rev-vdW-DF2 run on Si-terminated TaSi₂(101̄2) with subsurface interstitial N, 5 N* per cell, areal density 4.9 nm⁻², weakest-binding one moved to its minimum-energy site in the first 2.15 Å under the surface, other N* staying adsorbed (remark: this method missed its lab check on pure metals) finished: energy relative to N on the surface = 0.48 eV
r²SCAN+rVV10 on rescaled rev-vdW-DF2 geometries run on Sc-terminated ScSi(010) with subsurface interstitial N, axes c < a < b, the most weakly bound atom of an adsorbed layer of 10.3 N atoms/nm² (6 per cell), with the others left on the surface, most stable site up to 2.15 Å deep (remark: the same calculation in rev-vdW-DF2 missed its lab check on pure metals) finished: energy relative to N on the surface = 0.23 eV